Calculated properties

## the gas-phase dissociation Zn(OH)(iPr-amd)⁺ → Zn(OH)⁺ + iPr-amd, iPr-amd: N,N'-diisopropylacetamidinato
ωB97M-V//ωB97X-D3(BJ) results
remark: not checked against measurements
dissociation energy at 0 K: 4.95 eV

## WSi2 in I4/mmm, randomly placed P atoms on Si sites, 12.2 per 100 lattice sites, or 18% of the Si sites
DFT-PBEsol results
typical distance from P to the nearest P: 2.69 Å
typical distance from P to the nearest W: 2.56 Å
typical distance from P to the nearest Si: 2.61 Å
typical distance from W to the nearest W: 3.16 Å
typical distance from W to the nearest Si: 2.59 Å
typical distance from Si to the nearest Si: 2.59 Å

## MgAl2O4 spinel in Fd-3m, Na on Mg's site
DFT-r2SCAN results
unpaired electrons (charge 0): 1
unpaired electrons (charge -1): 0.0

## polar orthorhombic (Pca21) ZrO2 with Ba on 3.12% of the cation sites and compensating vacancies on 1.56% of the O sites, (001) film at 0% biaxial strain, one quasi-random Zr31BaO63 cell, lowest unconstrained path found for polarization reversal in 32 formula units
r²SCAN+rVV10 results
remark: not checked against measurements
switching barrier: 35.5 meV per formula unit

## zincblende indium phosphide, substitutional B impurity at the P site, q = -2, defect density 1×10²⁰ cm⁻³, RTA at 300 K, without phonon-carrier scattering
r²SCAN + T-matrix and Boltzmann transport results
remark: this method missed its lab check on dopants that give free carriers; the defect's scattering is probably a little low
phonon frequency (below which 50% of the heat is carried): 1.3 THz
phonon mean free path (below which 50% of the heat is carried): 640 nm

## Cl-terminated m-HfO2(-111) (9.2 Cl nm⁻²), ligand transfer Cl* + CH3COOH → CH3COO* + HCl, which hands CH3COO to a top Hf atom (originally bonded to 4 O and 3 Cl), 1.31 nm^2 surface supercell
ωB97M-V//r²SCAN+rVV10 results
remark: r2SCAN+rVV10 missed its lab check on barriers; includes the strain of a crowded layer
activation barrier (from the adsorbed state): 1.51 eV
transition-state energy (relative to the separated reactants): 0.84 eV
overall barrier (largest rise from any state to a later one, desorption included): 1.51 eV

## wurtzite AlN in P63mc, Ba on Al's site, charge -1, no free-carrier scattering, 1e20 defects/cm³
HSE06 (partly with r²SCAN force constants) + T-matrix and Boltzmann transport results
remark: the same calculation in r2SCAN missed its lab check on dopants that give free carriers; the defect's scattering is probably a little low; from a small supercell, whose images affect the defect strongly
lattice thermal conductivity at 300 K (perpendicular to c): 97.7 W/(m K)
lattice thermal conductivity at 300 K (along c): 104 W/(m K)

## InGaZnO4 (amorphous, quench rate = 270 K/ps), In atom (bonded to 6 O; 2.29 Å from the defect) at an O vacancy (charge +2; the missing O was bonded to 1 In, 1 Ga and 2 Zn; nearest metals Zn at 1.6 Å, In at 2.3 Å, Zn at 2.3 Å, Ga at 2.7 Å and In at 3.4 Å)
LAK on r²SCAN geometries results
remark: such values missed their lab check, which had only other elements; a learned potential made the glass
quadrupole coupling C_Q of ¹¹⁵In: -81 MHz

## low quartz (silica), substitutional C impurity at the Si site, spin magnetic moments of 1 and 0 μB in charge states +1 and 0, respectively
DD-r²SCAN results
mass-weighted displacement ΔQ between the charge states (+1/0): 6.31 amu^½ Å
largest displacement of an atom between the charge states (+1/0): 0.78 Å

## aqueous oxidation of the Si-H bond of Si(SiH3)(CH3)(OH)-H (a cluster model of silicon with carbon) by H2O2, explicit solvation by 3 extra waters, 1 molar etchant, oxidation in more than one elementary step
PBE0-D3(BJ)/SMD//B3LYP-D4 results
remark: this method missed its lab check
Gibbs energy barrier at 25 °C (largest rise from the reactants or any minimum reached first): 104.8 kJ/mol
log10 of the Eyring rate per bond in s⁻¹ (25 °C, 1 mol/L of etchant): -5.6

## RuBr(CO) + Br⁻ channel of DEA to gaseous RuBr2(CO)
CCSD(T)//ωB97X-D3(BJ) results
remark: not checked against measurements; a ground state's spin is unsure
thermochemical threshold energy at 0 K: -0.41 eV

## bare TiN(100), F atom (bonded to Ti of the surface; one of 3 alike) of reacted ClF3 (split into Cl (on Ti) and 3 × F (on Ti)), coverage 0.86 per nm²
PBEsol ΔSCF on r²SCAN+rVV10 geometries results
remark: its lab check passed, but had no case like this; other products may be lower
core-level F 1s binding energy (from the Fermi level, calibrated to one measured line): 683.89 eV

## an isolated pair of neutral Be and Re atoms, lowest electronic state found, spin-unrestricted
scalar-relativistic r²SCAN results
net number of unpaired spins (0.45 Å apart): 1
net number of unpaired spins (0.5 Å apart): 1
net number of unpaired spins (0.6 Å apart): 1
net number of unpaired spins (0.7 Å apart): 1
net number of unpaired spins (0.8 Å apart): 1
net number of unpaired spins (0.9 Å apart): 1

## corundum (aluminum oxide), substitutional Sb impurity at the Al site, spin magnetic moments of 1 and 0 μB in charge states -1 and -2, respectively
DFT-HSE06 results
remark: such values missed their lab check
relaxation energy (charge -1, from the geometry of charge -2): 1.56 eV
Huang Rhys factor (charge -1, from the geometry of charge -2): 33
effective phonon energy (charge -1, along the -1/-2 configuration coordinate): 39 meV
relaxation energy (charge -2, from the geometry of charge -1): 1.50 eV
Huang Rhys factor (charge -2, from the geometry of charge -1): 31
effective phonon energy (charge -2, along the -1/-2 configuration coordinate): 41 meV

## dissociative ionization of gas-phase RuClBr by electron impact to give RuCl⁺ + Br + 2e⁻
ωB97M-V//ωB97X-D3(BJ) results
remark: not checked against measurements
thermochemical threshold energy at 0 K: 11.48 eV

## V_O near the interfaces of a HfO2/SiO2 bilayer on Si(001), in amorphous HfO2, 1.6 Å from the first SiO2/HfO2 interface (interface 2), site coordinated by 3 Hf
DFT-HSE06 results
remark: one site in one model
net spin moment (charge state +1): 1 μB
shortest distance across the vacancy, Hf-Hf (charge state +1): 3.56 Å
largest Hirshfeld spin of one atom, on Hf (charge state +1): 0.46 μB

## gas-phase reaction PdCp(allyl) + H2O → Pd(allyl)(OH) + CpH
CCSD(T)//PBE0-D3(BJ) results
remark: not checked against measurements
reaction enthalpy at 298 K: 138.6 kJ/mol

## native cobalt oxide, modelled as wurtzite CoO(0001) with 5.7 bridging OH/nm², reaction O-H* + Hf(OiPr)4 → O-Hf(OiPr)3* + iPrOH (Hf(OiPr)4 = tetraisopropoxohafnium), in-plane cell area 1.40 nm², pressure of the gas 10 Pa
transition-state theory on HSE06-D3(BJ)//r²SCAN+rVV10 results
remark: r2SCAN+rVV10 missed its lab check on sticking probabilities
log10 of the reverse rate constant in s⁻¹ (250 °C): 12.8
log10 of the reaction probability per collision (250 °C): 0.0

## CH3O* dissociation to HCHO* and H* on Mo/Si-terminated t-MoSi2(110)
harmonic transition-state theory on r²SCAN+rVV10//rev-vdW-DF2 results
remark: the same calculation in rev-vdW-DF2 missed its lab check on barriers
log10 of the forward rate constant in s⁻¹ (200 °C): 1.8
log10 of the forward rate constant in s⁻¹ (300 °C): 3.5
log10 of the forward rate constant in s⁻¹ (400 °C): 4.7
log10 of the backward rate constant in s⁻¹ (300 °C, per site at unit coverages): 2.4

## diamond cubic silicon in Fd-3m, substitutional Ge atom, minimum-energy configuration at every charge state
DFT-r2SCAN results
isotropic principal value of the elastic dipole (positive if it expands the crystal) (charge 0): 1.3 eV

## beta-Si3N4 in P63/m, Mg on Si's site next to a vacancy of N, on the N site with 3 Si neighbours at a mean 1.73 Å, net spin 1 μB at charge 0 and 0 μB at charge -1
DFT-r2SCAN results
remark: one charge is never the lowest (negative U); such barriers missed their lab check, and real ones can be far lower
classical capture barrier from the configuration-coordinate curves (electron capture at charge 0): 1.70 eV

## clean W(110) surface, reaction MoO2Cl2 → MoOCl2* + O* at a full inhibitor layer of butanal (bound by butanal → C4H7O* + ½ H2; 4.0 per nm²), in-plane cell area 1.48 nm², pressure of the gas 10 Pa
transition-state theory on optB88-vdW//r²SCAN+rVV10 results
remark: not checked against measurements; the inhibitors move aside, over an unknown barrier; with estimated vibrations
log10 of the reverse rate constant in s⁻¹ (400 °C): 9.8
log10 of the forward rate per site in s⁻¹, ignoring the reverse reaction (400 °C): 4.2

## w-Zn0.67Mg0.33O with 8.33% In and 4.17% compensating vacancies on the cation sublattice, zero pressure, one Zn26Mg16In4O48 SQS
r²SCAN+rVV10 results
density: 4.848 g/cm³
effective polar phonon frequency (perpendicular to c): 435 cm-1
effective polar phonon frequency (along c): 307 cm-1

## 4H-silicon carbide, substitutional Hf impurity at the C site, 4H structure, 1×10²⁰ neutral defects per cm³, hafnium relaxed away from the hexagonal carbon site, resembling an interstitial-vacancy complex
PBEsol (partly with r²SCAN force constants) + T-matrix and Boltzmann transport results
remark: the same calculation in r2SCAN missed its lab check; from a small supercell, whose images affect the defect strongly; rough, as it relaxed to another structure than r2SCAN's; that move may be an artifact of one k-point; rough, as its distortion may be an artifact of one k-point
lattice thermal conductivity at 300 K (perpendicular to c): 78.0 W/(m K)
lattice thermal conductivity at 300 K (along c): 75.2 W/(m K)